Simulation summary

r2SCAN on HSE06 geometries gives a B_Si-Te_Si pair in diamond cubic silicon (Fd-3m) (charge 0, spin 1/2, about Cs symmetry, nucleus: B with 3 Si at 2.07 Å and 1 Te at 2.40 Å, part of the defect, 4.24 Å from the atom with the most spin) (remark: the cell is far too small for this state; sensitive to the k-mesh; in a test radical the isotropic part was over 25% off the all-electron value) an isotropic ¹¹B hyperfine coupling a of 8.19 MHz and an axial ¹¹B hyperfine coupling b (A∥ = a + 2b) of 3.07 MHz.
HSE06 predicts that a V_O–F complex near the a-Al2O3/bixbyite In2O3(001) interface (0.0 Å from interface 2 on the amorphous Al2O3 side) (remark: one site in one model; includes a wider rearrangement of the stack; a lower structure may be missing; not checked against measurements) has a passivation reaction energy (negative if exothermic) exchanging atoms with F2 molecules (Fermi level at mid-gap of bixbyite In2O3) of -3.74 eV and a passivation reaction energy (negative if exothermic) from HF, releasing 1/2 H2 (Fermi level at mid-gap of bixbyite In2O3) of -0.84 eV.
r2SCAN predicts that cubic Mo3Al (Pm-3n) (Cr3Si-type crystal, [110] tensile test, cell otherwise free to relax) has a strain energy (at 1% tensile strain) of 1.4 meV/atom, a strain energy (at 2.5% tensile strain) of 8.6 meV/atom, a strain energy (at 5% tensile strain) of 32.7 meV/atom, a strain energy (at 7.5% tensile strain) of 69.7 meV/atom, a strain energy (at 10% tensile strain) of 117.0 meV/atom and a strain energy (at 12.5% tensile strain) of 172.2 meV/atom.
binary-encounter-Bethe (BEB) theory on G0W0 levels//ωB97X-D3(BJ) gives gaseous BMe(AsH3) (name: (arsine)(methyl)boron) (remark: not checked against measurements; a ground state's spin is unsure) a total electron-impact ionization cross section at 10 eV of 0.543 Å², a total electron-impact ionization cross section at 12 eV of 1.29 Å², a total electron-impact ionization cross section at 15 eV of 2.74 Å², a total electron-impact ionization cross section at 20 eV of 5.60 Å², a total electron-impact ionization cross section at 30 eV of 9.16 Å² and a total electron-impact ionization cross section at 50 eV of 11.4 Å².
PBE0-D3(BJ)/SMD//B3LYP-D4 predicts that the aqueous oxidation of the Si-H bond of Si(SiH3)(OH)2-H (a cluster model of silicon) by H2O2 with NH3 (microsolvated by 3 additional waters, 1 M etchant with its components preassociated, oxidation via a stepwise route) (remark: this method missed its lab check) has a Gibbs energy barrier at 25 °C (largest rise from the reactants or any minimum reached first) of 57.4 kJ/mol and a log10 of the Eyring rate per bond in s⁻¹ (25 °C, 1 mol/L of preassociated etchant) of 2.7.
r2SCAN+rVV10//rev-vdW-DF2 gives the reaction Si2H6* → SiH3SiH2* + H* on Si-terminated IrSi(011) (axes b < a < c) precovered with 7.6 Si per nm² (1.57 nm² cell) (remark: not checked against measurements) a reaction energy (each species adsorbed separately) of -1.31 eV.
HISS predicts that Cl_i point defect near the SiO2-on-Si3N4 interface (2.5 Å from interface 2 in a-SiO2, bonded to 1 N for q = +1 and to 1 Si for q = -1) (remark: one site in one model; its depth differs with its charge; the same calculation in HSE06 missed its lab check) has an effective correlation energy U (charge 0) of 1.13 eV.
r2SCAN+rVV10//rev-vdW-DF2 predicts that SiH3CH3 adsorbate on CoSi2(111) (Si termination) precovered with diisopropylacetamidinate at 1.3 nm⁻² (1.49 nm² cell, iPr-amd: N,N'-diisopropylacetamidinate) (remark: the same calculation in rev-vdW-DF2 missed its lab check on clean surfaces) has an adsorption energy (negative if bound) of -0.26 eV.
r2SCAN ΔSCF on r2SCAN+rVV10 geometries predicts that a surface Ru atom (bonded to 6 Al and 4 Ru, and to 2 C of the adsorbate; 0.2 Å above the adsorbate-free surface's top heavy atom) beside intact adsorbed NiCp2 on RuAl(110) (clean surface) (adsorbed at an areal density of 1.00/nm²) (remark: its lab check passed, but had no case like this; partly dissociated, with a bond stretched by over 18%) has a core-level Ru 3d5/2 binding-energy shift (relative to the substrate's own line) of 0.33 eV, an initial-state part of the Ru 3d5/2 shift (relative to the substrate's own line) of 0.31 eV and a final-state (screening) part of the Ru 3d5/2 shift (relative to the substrate's own line) of 0.02 eV.
r2SCAN gives Mo substituting for Cu at the coincidence interface of Al-terminated θ-CuAl2(001) with O-terminated α-quartz SiO2(0001) (substituting at the Cu site of greatest compression, areal density one solute per 1.08 nm², 3:5 cell matching, rotation angle 15°, SiO2 in-plane strains of 3.5% and -0.4%) (remark: not checked against measurements; an idealized interface, with no sites tried inside the SiO2; the partner has distorted; the solute relaxes over 1 Å off that site) a segregation energy from a substitutional site in bulk CuAl2 (negative if bound) of 0.05 eV.
r2SCAN gives interstitial C atom in the vicinity of the a-HfO2/a-InGaZn4O7 interface (1.1 Å into the amorphous InGaZn4O7 from interface 2, bonded to 3 O at charge +4, bonded to 1 In + 2 O at charge 0) (remark: one site in one model; a metastable level in HSE06; the glass itself may hold the carrier; includes a wider rearrangement of the stack; the defect moves or rebonds away from this site; not converged with the cell's size; the same calculation in HSE06 missed its lab check) a transition level above valence band of amorphous InGaZn4O7 (+1/0) of 1.24 eV.
HSE06 predicts that Lu on Hf's site in monoclinic HfO2 (P21/c) (charge 0, spin 1/2, about C1 symmetry, nucleus: Hf with 7 O at 2.04 to 2.22 Å, 2.21 Å from the atom with the most spin) (remark: a lower, rearranged state exists) has a net spin on the atom (in its Voronoi cell) of -0.012 electrons, a net p spin on the atom (in its PAW sphere) of -0.001 electrons and a net d spin on the atom (in its PAW sphere) of -0.012 electrons.
r2SCAN-D4//ωB97X-D3(BJ) predicts that gaseous AuBr2 (name: gold dibromide) (remark: not checked against measurements; this method's vertical and adiabatic electronic energies are in an impossible order, so at least one is poor) has a vertical ionization energy of 9.72 eV.
PBEsol on HSE06 geometries predicts that an As_Si-B_C pair in 4H-silicon carbide (4H polytype, charge +1, spin 1/2, on the quasi-cubic site of C and the quasi-cubic site of Si, about C1 symmetry, nucleus: C with 4 Si at 1.89 to 1.91 Å, 3.07 Å from the atom with the most spin, mean of 2 alike) (remark: probably depends on the cell's size) has an isotropic ¹³C hyperfine coupling a of 7.67 MHz, an axial ¹³C hyperfine coupling b (A∥ = a + 2b) of 8.37 MHz and a net spin on the atom (in its Voronoi cell) of 0.078 electrons.
r2SCAN on HSE06 geometries gives a Be_Al-Mg_Al pair in wurtzite aluminum nitride (charge -1, spin 1/2, about Cs symmetry, nucleus: N with 1 Be at 1.85 Å and 3 Al at 1.87 to 1.88 Å, 2.77 Å from the atom with the most spin) a quadrupole coupling eQVzz/h of ¹⁴N of 1.15 MHz and a net spin on the atom (in its Voronoi cell) of 0.138 electrons.
HSE06 predicts that vanadium (V, which isn't a vacancy) on B's site in cubic BAs (F-43m) (with the pure elements as reservoirs) (remark: a hybrid suits this metal reservoir poorly; not checked against measurements) has a formation energy with Fermi level in mid gap of 2.66 eV, a most stable charge with Fermi level in mid gap of 0.00 e, a formation energy with Fermi level at valence band top (charge +1) of 2.37 eV, a formation energy with Fermi level at valence band top (charge 0) of 2.66 eV and a formation energy with Fermi level at valence band top (charge -1) of 3.58 eV.
r2SCAN gives a Ga atom (bonded to 4 O; 3.80 Å from the defect) at an O vacancy holding one H (charge -1; as H on metal; the missing O was bonded to 2 Ga and 1 Zn; nearest metals Ga at 1.5 Å, Ga at 1.7 Å, Zn at 2.1 Å, Zn at 3.2 Å and Zn at 3.4 Å) in amorphous multicomponent oxide with In, Ga and Zn cations in a mole ratio of 1:1:2 (remark: such values missed their lab check; a learned potential made the glass; metals trap two of the electrons, and in HSE06 such forms are almost never as stable as charge +1) a quadrupole coupling C_Q of ⁷¹Ga of -8.7 MHz and a field-gradient asymmetry η of 0.75.
HISS + transition-state theory with r2SCAN prefactors predicts that hydrogen interstitial (H_i) in amorphous In-Ga oxide with In:Ga = 2:1 (sample #4, 180 atoms) (remark: a learned potential made the glass; the activation energy is too high, to judge by measurements) has a log10 of the diffusivity's Arrhenius prefactor in cm²/s (charge +1, 100 to 400 °C) of -1.9.
HISS predicts that Cr on Zn's site in zinc-blende ZnSe (F-43m) (net spin 4 μB at charge 0 and 5 μB at charge -1) (remark: such values missed their lab check) has a relaxation energy (charge 0, from the geometry of charge -1) of 0.22 eV, a Huang Rhys factor (charge 0, from the geometry of charge -1) of 13, an effective phonon energy (charge 0, along the 0/-1 configuration coordinate) of 14 meV, a relaxation energy (charge -1, from the geometry of charge 0) of 0.23 eV, a Huang Rhys factor (charge -1, from the geometry of charge 0) of 13 and an effective phonon energy (charge -1, along the 0/-1 configuration coordinate) of 15 meV.
r2SCAN on HSE06 geometries predicts that Ga on Ge's site next to N on Ge's site in diamond-cubic Ge (Fd-3m) (at the measured lattice, charge -1, spin 1/2, about C3v symmetry, nucleus: Ge with 4 Ge at 2.44 to 2.50 Å, 2.5 Å from the atom with the most spin, mean of 6 alike) (remark: the cell is far too small for this state; sensitive to the k-mesh) has a net spin on the atom (in its Voronoi cell) of 0.020 electrons.
RPBE//rev-vdW-DF2 gives the reaction SiCl4* → SiCl3* + Cl* on Ni-terminated δ-Ni2Si(100) (axes b < a < c) precovered with 22.9 Ni per nm² (1.05 nm² cell) (remark: the saddle is mainly another motion than the bond's breaking; further bonds break past the saddle) an energy of the transition state relative to the gas-phase reactant of 0.40 eV.
a collision-limit estimate on CCSD(T)//PBE0-D3(BJ) gives the gas-phase reaction NiCl2(CO) → NiCl2 + CO (remark: not checked against measurements; a ground state's spin is unsure; the program warned about an electronic state) a log10 of an upper bound on the high-pressure rate constant in s⁻¹ (200 °C) of 10.4, a log10 of an upper bound on the high-pressure rate constant in s⁻¹ (300 °C) of 11.4 and a log10 of an upper bound on the high-pressure rate constant in s⁻¹ (400 °C) of 12.0.
r2SCAN predicts that an O atom (bonded to 3 Ga; 2.99 Å from the defect) at interstitial H (charge -1; as a hydroxyl; nearest metals Ga at 2.5 Å, Ga at 2.6 Å, Ga at 3.1 Å, Ga at 3.1 Å and Ga at 3.2 Å) in Ga2O3 in the amorphous phase (remark: not checked against measurements; a learned potential made the glass; metals trap two of the electrons; includes a lasting rearrangement of the glass; without the cell's charged background, about 0.2 eV higher per unit of positive charge; with the core hole its sign may differ) has an initial-state O 1s binding-energy shift (relative to its element's mean in the defect-free film) of -0.27 eV and an initial-state O 1s binding-energy shift (relative to the same atom without the defect) of -0.05 eV.
r2SCAN gives an O atom (bonded to 3 Ga; 3.74 Å from the defect) at interstitial H (charge +1; as a hydroxyl; nearest metals Ga at 2.3 Å, Ga at 2.6 Å, In at 2.7 Å, Zn at 3.0 Å and Ga at 3.2 Å) in amorphous multicomponent oxide with In, Ga and Zn cations in a mole ratio of 1:4:1 (remark: such values missed their lab check; a learned potential made the glass) a quadrupole coupling C_Q of ¹⁷O of 5.75 MHz and a field-gradient asymmetry η of 0.21.
r2SCAN gives an O atom (bonded to 1 In and 2 Zn; 1.66 Å from the defect) at interstitial H (charge -1; as a hydroxyl; nearest metals Zn at 2.3 Å, In at 2.5 Å, Zn at 2.5 Å, Zn at 2.7 Å and In at 3.0 Å) in amorphous ternary oxide containing indium and zinc in a mole ratio of 1 to 1 (remark: not checked against measurements; a learned potential made the glass; it may ionize in a larger cell; metals trap two of the electrons, and in HSE06 such forms are almost never as stable as charge +1; includes a lasting rearrangement of the glass; without the cell's charged background, about 0.2 eV higher per unit of positive charge; with the core hole its sign may differ) an initial-state O 1s binding-energy shift (relative to its element's mean in the defect-free film) of -0.32 eV and an initial-state O 1s binding-energy shift (relative to the same atom without the defect) of 0.18 eV.
r2SCAN+rVV10 predicts that the band of the antisymmetric C-H stretch of CH3 bonded to C (one mode per cell) at the reacting site before the step Et* → CH2=CH2* + H* (earlier: Et is adsorbed alone) on bare Mo(110) (1.1 nm² cell) (remark: not checked against measurements) has an infrared intensity (per cell, field normal to the surface) of 0.0 km/mol.
RPBE//r2SCAN+rVV10 predicts that the etch step *RuO2 + *Cl → RuO2Cl(g) (the Ru is an adatom, and takes Cl from the terrace) on Ru(10-10) with a terrace Cl density of 1.1 per nm² (0.92 nm^2 surface supercell) (remark: not checked against measurements; its electronic state is in doubt; r2SCAN+rVV10's magnetism here may be an artefact; the open-shell product is less sure) has an overall barrier (largest rise from any state to a later one, desorption included) of 5.20 eV.
HSE06 gives the point defect H_i in cubic scandium oxide (Ia-3) (net magnetization 0 μB (q = +1), 1 μB (q = 0)) (remark: one charge is never the lowest (negative U)) a transition level above valence band (+1/0) of 5.40 eV and a transition level below conduction band (+1/0) of 0.31 eV.
r2SCAN ΔSCF on r2SCAN+rVV10 geometries predicts that a surface Si atom (bonded to 3 N, and to F of the adsorbate; 0.4 Å below the adsorbate-free surface's top heavy atom) beside intact adsorbed SF6 on bare (0001)-oriented β-Si3N4 surface (adsorbed at an areal density of 0.67/nm²) (remark: its lab check passed, but had no case like this; the surface is metastable, as it has a lower form; at best metastable, as a reacted form is lower) has a core-level Si 2p3/2 binding energy (from the vacuum level of the adsorbate-free surface, calibrated to one measured line) of 107.59 eV, a core-level Si 2p3/2 binding-energy shift (relative to the substrate's own line) of 0.78 eV, an initial-state part of the Si 2p3/2 shift (relative to the substrate's own line) of 0.71 eV and a final-state (screening) part of the Si 2p3/2 shift (relative to the substrate's own line) of 0.07 eV.
r2SCAN-D4/SMD//B3LYP-D4 predicts that the aqueous cleavage of the Si-N bond of Si(OH)2F-NHSiH3 (a cluster model of silicon nitride) by F⁻ with NH4⁺ (3 further explicit waters, etchant at 1 mol/L, its parts already together, associative path) (remark: this method missed its lab check; the change with temperature is unreliable; ωB97M-V's Si-N barriers are far below those from measured etch rates) has a log10 of the Eyring rate per bond in s⁻¹ (80 °C, 1 mol/L of preassociated etchant) of 8.1.
a mean-field microkinetic model on rev-vdW-DF2 (worse than guessing on published processes) predicts that the NbSi2 film grown by thermal ALD from successive Nb(CH3O)5, SiH4 and H2 exposures, in that order, on Si-terminated NbSi2(10-12) (doses: 10 Pa for 2 s then 100 Pa for 10 s then 100 Pa for 10 s, with 5 s purges) (remark: this model missed its lab check; growth from the precursor alone may be false; the model has no sink for the precursor's carbon, so any that stays limits growth; saturation is unsure, as dense layers rebuild the surface; no growth of NbSi2, with solid SiO2 favoured; that may be false, as this functional puts deposition too far uphill) has a net Nb growth per cycle (300 °C) of 0.00 atoms/nm² and a net Si growth per cycle (300 °C) of 0.00 atoms/nm².
r2SCAN+rVV10 gives one Ta adatom on free-standing monolayer 1H-MoS2 with two S vacancies, one per face at the closest possible separation, under 4% biaxial tensile strain (as adsorbed, periodic sheet model with 79 atoms) a highest filled level relative to the vacuum (on the atom's side) of -5.47 eV and a lowest empty level relative to the vacuum (on the atom's side) of -4.85 eV.